First-principles data

pirquitasite (AZTS) (No. 82); HSE06's gap, shifted by Allen-Heine-Cardona theory (r²SCAN) and a learned potential's expansion (of a structure that only it relaxed); renormalized bandgap at 300 K with phonons from r²SCAN 1.57 eV